TiMoC (I4̄m2, no. 119) / DFT-PBEsol (remark: doubtful) / resistivity times mean free path, ρλ (along c) 16.58 10⁻¹⁶ Ω m²
hcp Re (P6₃/mmc, no. 194), at 5 GPa / DFT-PBEsol / resistivity times mean free path, ρλ (along c) 4.437 10⁻¹⁶ Ω m²
L11 PtCu / DFT (LDA) / resistivity times mean free path, ρλ (along c) 14.23 10⁻¹⁶ Ω m²
Nb₂TaCN₂ (P3m1, no. 156) / DFT (r2SCAN) / resistivity times mean free path, ρλ (along c) 58.75 10⁻¹⁶ Ω m²
ZrNbC₂ (P4/mmm, no. 123), 1 + 1 superlattice / DFT (r2SCAN) / resistivity times mean free path, ρλ (along c) 9.249 10⁻¹⁶ Ω m²
B2 MgPd, +2% biaxial strain in the (001) plane / RPBE / resistivity times mean free path, ρλ (along c) 15.57 10⁻¹⁶ Ω m² / mean in-plane stress, positive in tension 0.248 GPa
AgAu (P3m1, no. 156) / DFT-PBEsol / resistivity times mean free path, ρλ (along c) 11.70 10⁻¹⁶ Ω m²
AlB2-type HfB₂ (P6/mmm, no. 191), -2.4% uniaxial strain along [0001] / DFT-PBEsol / resistivity times mean free path, ρλ (along c) 25.48 10⁻¹⁶ Ω m² / energy relative to the unstrained cell 7.443 meV/atom / uniaxial stress, positive in tension -10.31 GPa
hexagonal ReB₂, at 8 GPa / DFT-PBEsol / resistivity times mean free path, ρλ (along c) 6.038 10⁻¹⁶ Ω m²
TaAl3 (I4/mmm), on the lattice of HfAl3 / DFT (r2SCAN) / resistivity times mean free path, ρλ (along c) 40.54 10⁻¹⁶ Ω m²
TiRu₃Al₂ (P3̄m1, no. 164) / DFT (r2SCAN) / resistivity times mean free path, ρλ (along c) 12.21 10⁻¹⁶ Ω m²
Ta₂Si (I4/mcm, no. 140), at 4 GPa / DFT-PBEsol / resistivity times mean free path, ρλ (along c) 15.68 10⁻¹⁶ Ω m²
LuAuGe (P63mc), on the lattice of LaAuGe / DFT-PBEsol / resistivity times mean free path, ρλ (along c) 33.57 10⁻¹⁶ Ω m²
hcp Mg (P63/mmc) / DFT-PBEsol / resistivity times mean free path, ρλ (along c) 8.999 10⁻¹⁶ Ω m²
NiAs-type VP (P63/mmc) / DFT-PBEsol / resistivity times mean free path, ρλ (along c) 12.77 10⁻¹⁶ Ω m²
anti-CdI2-type Ta₂C, -1.2% biaxial strain in the (0001) plane / DFT-PBEsol / resistivity times mean free path, ρλ (along c) 21.61 10⁻¹⁶ Ω m² / energy relative to the unstrained cell 7.419 meV/atom / mean in-plane stress, positive in tension -7.281 GPa
Hf₂Ge (I4/mcm, no. 140) / r2SCAN+D3(BJ)-ATM / resistivity times mean free path, ρλ (along c) 10.81 10⁻¹⁶ Ω m²
Be (P6₃/mmc, no. 194) / PBE+D3 / resistivity times mean free path, ρλ (along c) 25.27 10⁻¹⁶ Ω m²
NbSiAs (P4/nmm, no. 129), -3.6% biaxial strain in the (001) plane / DFT-PBEsol / resistivity times mean free path, ρλ (along c) 68.70 10⁻¹⁶ Ω m² / energy relative to the unstrained cell 51.07 meV/atom / mean in-plane stress, positive in tension -15.16 GPa
LaRu₂P₂ (I4/mmm, no. 139) / DFT (r2SCAN) / resistivity times mean free path, ρλ (along c) 9.155 10⁻¹⁶ Ω m²
LiCd₂P₂ (I4/mmm, no. 139) / DFT (r2SCAN) / resistivity times mean free path, ρλ (along c) 7.341 10⁻¹⁶ Ω m²
rutile-type IrO₂, at 1.5 GPa / DFT (r2SCAN) / resistivity times mean free path, ρλ (along c) 16.00 10⁻¹⁶ Ω m²
hcp Zn (P63/mmc) / DFT (r2SCAN) / resistivity times mean free path, ρλ (along c) 8.425 10⁻¹⁶ Ω m²
CaGaN (P4/nmm, no. 129) / DFT-PBEsol / resistivity times mean free path, ρλ (along c) 72.29 10⁻¹⁶ Ω m²
delta-Ni₂Al₃ / DFT (r2SCAN) / resistivity times mean free path, ρλ (along c) 20.89 10⁻¹⁶ Ω m²
YZnSn (P6₃mc, no. 186), on the lattice of YAuSn / DFT-PBEsol / resistivity times mean free path, ρλ (along c) 12.73 10⁻¹⁶ Ω m²
Pt₂Si₃ (P3̄m1, no. 164) / DFT (r2SCAN) / resistivity times mean free path, ρλ (along c) 10.61 10⁻¹⁶ Ω m²
LaZn₅ (P6/mmm, no. 191) / DFT-PBEsol / resistivity times mean free path, ρλ (along c) 12.64 10⁻¹⁶ Ω m²
SrRh₂P₂ (I4/mmm, no. 139) / DFT-PBEsol / resistivity times mean free path, ρλ (along c) 15.01 10⁻¹⁶ Ω m²
TaWAl₄ (P4/mmm, no. 123) / DFT-PBEsol / resistivity times mean free path, ρλ (along c) 15.54 10⁻¹⁶ Ω m²
Ti2NbCN2 (I4/mmm) / DFT-PBEsol / resistivity times mean free path, ρλ (along c) 18.55 10⁻¹⁶ Ω m² / Poisson's ratio (Hill average) 0.222 / longitudinal speed of sound in a polycrystal 9.544 km/s / transverse speed of sound in a polycrystal 5.703 km/s / elastic Debye temperature 874.2 K
hcp La (P63/mmc), at 8 GPa / DFT (r2SCAN) / resistivity times mean free path, ρλ (along c) 5.707 10⁻¹⁶ Ω m²